Calculated properties

When rhombohedral CdNi$_{3}$O$_{8}$Xe in R$\bar{3}$m is calculated with r2SCAN+U, the net magnetic moment μ is 0.00 Bohr magnetons per atom. We ran r²SCAN on tetragonal MgSc$_{4}$Si$_{2}$ in P4/nmm and found that its V/N is 20.8 Å³ per atom. When trigonal Al$_{2}$Cs$_{26}$P$_{6}$Te$_{7}$ in P$\bar{3}$ is calculated with SCAN, the ΔH$_{f}$ is -0.84 eV/atom. We ran r²SCAN on Sc3InN4 in Cmmm and found that its density is 5.42 g/cm³, its decomposition energy ΔE$_{d}$ (compound minus competing phases) is 74 meV atom⁻¹ and its atomisation energy per atom is 5.79 eV/atom. When monoclinic O$_{2}$W is calculated with r2SCAN+U, the bulk elastic modulus is 243 GPa. We ran r²SCAN on orthorhombic Mn$_{2}$Sc$_{3}$Si$_{3}$ in Cmcm and found that its G is 75 GPa and its Young modulus is 180 GPa. We ran PBEsol with the coupling to phonons on FeRuSi in Pnma and found that its linear specific heat coefficient is 6.62 mJ/(mol K²). We ran HSE on LuAl3C3 in R-3 and found that its V/N is 12.8 Å³ per atom. We ran r²SCAN on tetragonal GeW$_{6}$ in P4/nmm and found that its ΔH$_{f}$ is 0.09 eV/atom. We ran r²SCAN on orthorhombic Co$_{13}$Pt$_{3}$ in Imm2 and found that its calculated energy band gap is 0.00 eV. We ran r2SCAN+rVV10 on monoclinic Cu$_{2}$HgO$_{4}$Sn$_{2}$ in Pm and found that its density is 8.66 g/cm³, its decomposition energy ΔE$_{d}$ (compound minus competing phases) is 84 meV atom⁻¹, its atomisation energy per atom is 4.26 eV/atom and its DOS at E$_{F}$ is 0.11 per eV per atom. When tetragonal Fe$_{2}$Ge$_{2}$Y in I4/mmm is calculated with r²SCAN, the maximum atomic magnetic moment μ$_{max}$ is 2.77 Bohr magnetons, the saturation magnetization is 0.74 T, the magnitude of the spin polarisation P at the Fermi energy is 4 % and the energy by which FM order is favored over the best competing order is 33 meV per magnetic atom.